At the optB88-vdW level, the NiTa8 (110) surface (space group I4/mmm) (20.2 Å film) (remark: doubtful: it includes the strain energy of another functional's geometry) shows a surface energy σ of 2.80 J m⁻².
At the LDA level, the ZnCN2 (11-20) surface (space group R-3m) (9.7 Å film) (remark: doubtful: it includes the strain energy of another functional's geometry) shows a surface energy σ of 0.78 J m⁻².
At the r²SCAN level, the (010) surface of Sr6N2OF3 (space group C2/m) (5.6 Å film) (remark: doubtful: it includes the strain energy of another functional's geometry) shows a surface energy σ of 1.01 J m⁻².
According to HSE06, the (010) surface of Mg2RhNiSb2 (space group Ibam) (6.2 Å film) (remark: doubtful: it includes the strain energy of another functional's geometry) has a surface energy σ of 0.67 J m⁻².